Calculated properties

Calculations on cubic TlTe$_{3}$ (space group Im$\bar{3}$m, No. 229) with G₀W₀@r2SCAN yield a lifetime of electrons at 2 eV by G0W0 of 4.6 fs, an inelastic mean free path of electrons at 2 eV by G0W0 of 5.0 nm, an inelastic mean free path of electrons at 5 eV by G0W0 of 2.5 nm, a lifetime of holes at 2 eV by G0W0 of 5.5 fs and an inelastic mean free path of holes at 2 eV by G0W0 of 5.0 nm.
With Boltzmann equation in the hybrid HSE06, with Ba's mass set to 87.6, we obtain for cubic Ba$_{2}$AlTaO$_{6}$ (barium aluminum tantalate) (space group Fm$\bar{3}$m, No. 225) (temperature: 300, mass of: Ba, mass: 87.6) a share of the lattice thermal conductivity that is tunnelling between modes at 300 K by the Boltzmann equation in HSE06, with one element's mass changed of 5.52 %, a share of the heat-carrying phonons' scattering that is by four-phonon collisions at 300 K by the Boltzmann equation in HSE06, with one element's mass changed of 4.3 %, a free path beyond which half of the heat is carried at 300 K by the Boltzmann equation in HSE06, with one element's mass changed of 31.7 nm, a lattice thermal conductivity along a at 300 K by the Boltzmann equation in HSE06, with one element's mass changed of 7.47 W/(m K), a lattice thermal conductivity along b at 300 K by the Boltzmann equation in HSE06, with one element's mass changed of 7.47 W/(m K) and a lattice thermal conductivity along c at 300 K by the Boltzmann equation in HSE06, with one element's mass changed of 7.47 W/(m K).
With r²SCAN, we obtain for WAlB (space group Cmcm) a formation energy of -0.33 eV per atom.
With r2SCAN+rVV10, we obtain for tetragonal Li$_{2}$InAlSi$_{2}$ (space group I$\bar{4}$2d, No. 122) a net magnetic moment of 0.00 μB per atom.
With r²SCAN, we obtain for a (0001)-oriented surface of rhombohedral Co$_{7}$Pt$_{6}$ (space group R$\bar{3}$m, No. 166) a surface energy of 2.00 J/m².
Calculations on delafossite AuAlO$_{2}$ (space group R$\bar{3}$m, No. 166) (temperature: 300) with r²SCAN yield a lattice thermal conductivity along c at 300 K by the Boltzmann equation in r2SCAN of 34.98 W/(m K) and a ratio of the lattice thermal conductivity to the linear expansion at 300 K in r2SCAN of 5.36 MW/m.
Calculations on the (10-11) surface of TiMoC2 (space group P63/mmc) with r²SCAN yield a surface energy of 3.00 J/m².
With HSE, we obtain for GaAlF6 (space group P312) (temperature: 300) a lattice thermal conductivity along c at 300 K by the Boltzmann equation in HSE06 of 18.44 W/(m K).
With r²SCAN, we obtain for hexagonal Sr$_{3}$Ir$_{2}$O$_{8}$ (space group P$\bar{6}$, No. 174) a shear modulus of 55 GPa and a Young's modulus of 141 GPa.
With r2SCAN+rVV10, we obtain for tetragonal lithium aluminum selenide (space group I-42d) (temperature: 300) a lattice thermal conductivity along c at 300 K by the Boltzmann equation in r2SCAN of 14.32 W/(m K).
With r²SCAN, we obtain for tetragonal ScTi$_{4}$C$_{5}$ (space group I4/m, No. 87) a formation energy of -0.83 eV per atom.
Calculations on monoclinic Bi$_{3}$Ni$_{2}$Sb$_{3}$O$_{14}$ (space group C2, No. 5) with r2SCAN+U yield a density of 7.78 g/cm³.